{"compound": "monoclinic Si3As4", "space_group": "P2_1/m", "system": "temperature: 300", "method": "HSE06 hybrid DFT", "c-axis lattice thermal conductivity at room temperature from the Boltzmann transport equation with HSE06 [W/m·K]": 2.24}
{"compound": "rhombohedral Dy3O4F", "space_group": "R-3m", "system": "temperature: 300", "method": "HSE06 hybrid DFT", "c-axis lattice thermal conductivity at room temperature from the Boltzmann transport equation with HSE06 [W/m·K]": 2.16}
{"compound": "monoclinic HfSnO4", "space_group": "P2/c", "system": "temperature: 300", "method": "HSE06 hybrid DFT", "c-axis lattice thermal conductivity at room temperature from the Boltzmann transport equation with HSE06 [W/m·K]": 18.52}
{"compound": "Ti2Ta2O9", "space_group": "C2/m", "system": "temperature: 300", "method": "HSE06 hybrid DFT", "c-axis lattice thermal conductivity at room temperature from the Boltzmann transport equation with HSE06 [W/m·K]": 4.42}
{"compound": "LiAlGe", "space_group": "F-43m", "system": "temperature: 300", "method": "HSE06 hybrid DFT", "c-axis lattice thermal conductivity at room temperature from the Boltzmann transport equation with HSE06 [W/m·K]": 17.51}
{"compound": "trigonal LaGaTeO6", "space_group": "P312", "system": "temperature: 300", "method": "HSE06 hybrid DFT", "c-axis lattice thermal conductivity at room temperature from the Boltzmann transport equation with HSE06 [W/m·K]": 6.58}
{"compound": "rhombohedral ZnAl4As4Se", "space_group": "R3m", "system": "temperature: 300", "method": "HSE06 hybrid DFT", "c-axis lattice thermal conductivity at room temperature from the Boltzmann transport equation with HSE06 [W/m·K]": 15.40}
{"compound": "wurtzite AlSb", "system": "temperature: 300", "method": "HSE06 hybrid DFT", "c-axis lattice thermal conductivity at room temperature from the Boltzmann transport equation with HSE06 [W/m·K]": 48.25, "lab value": "AlSb (zincblende, F-43m): thermal conductivity = 56 W/(m K) (polycrystal, 300 K, large grain)"}